GaAs (F-43m) with Se on 6.25% of the As sites (1.4×10²¹ cm⁻³) (periodic array of neutral dopants, at the undoped r2SCAN lattice, no spin-orbit coupling) was studied in LAK on r²SCAN geometries (remark: the same calculation in HSE06 missed its lab check), where its theoretical bandgap shift of the undoped host with the same number of added electrons and a uniform compensating background equals -0.011 eV.